DFT results

LAK gives Pd₂LaGe₂ (space group I4/mmm, No. 139) (remark: doubtful: it includes the strain energy of another functional's geometry) a formation enthalpy of -0.79 eV/atom.
GGA-PBE gives a sheet of MoSeTe (+3% biaxial strain in its plane) a calculated bandgap of 0.00 eV.
GGA-PBE predicts that PdPtFe (space group P3m1, No. 156) (cell parameters taken from FePtNi) has a calculated bandgap of 0.00 eV.
GGA-PBEsol gives TiZr₂MoSi₈ (space group Amm2, No. 38) a density of states N(E) averaged over approximately E_F ± 0.4 eV of 0.452 states/eV per atom.
GGA-PBEsol gives NbHf₄CrN₆ (space group P-3m1, No. 164) a calculated bandgap of 0.00 eV.
When TiO2 (anatase, I41/amd) is measured, the hole mass is 0.8 m_e. GGA-PBEsol predicts that titanium dioxide-II (space group Pbcn, No. 60) has a hole effective mass (harmonic mean over directions) of 1.466 m0.
optB88-vdW gives PtZrS₄ (space group C2/m, No. 12) (uniaxial [001] strain of -1.6%) (remark: doubtful) a hole effective mass (harmonic mean over directions) of 0.737 m0.
PET-OMAD-S (machine-learned potential) predicts that Cd₆SeSTe₄ (space group P3, No. 143) (uniaxial [1-100] strain of +2.4%) has a volume per atom of 31.7 Å^3/atom.
GGA-PBEsol gives Ti₅Te₄ (space group I4/m, No. 87) (external pressure of 2 GPa) a density of states N(E) averaged over approximately E_F ± 0.2 eV of 0.742 states/eV per atom.
r2SCAN+rVV10 predicts that SnMoCl4 (space group P2/m) has a calculated bandgap of 0.00 eV.
GGA-PBEsol gives iron diboride (FeB₂) (space group P6/mmm, No. 191) (uniaxial [0001] strain of +1.2%) a ⟨ε_⊥⟩ of -0.326 %.
PET-OMat-S (machine-learned potential) predicts that FeRu (space group Pm-3m, No. 221) has a formation enthalpy of 0.17 eV/atom.
GGA-PBEsol predicts that a sheet of tin selenide (SnSe) (remark: without LO-TO splitting) has a highest phonon wavenumber at q = 0 (without LO–TO splitting) of 199 cm-1.
rev-vdW-DF2 gives FeCdO₂ (space group P4/mmm, No. 123) a net magnetic moment μ of 0.79 μB/atom.
GGA-PBEsol gives AgOsYLu (space group F-43m, No. 216) a lattice constant a of 6.826 Å, a mass density of 11.73 g/cm3 and an avg. NN distance r_NN of 2.956 Å.
r²SCAN predicts that ordered In₀.₇₅Ga₀.₂₅Te (space group I-42m, No. 121) has a calculated E_g (direct) of 0.169 eV.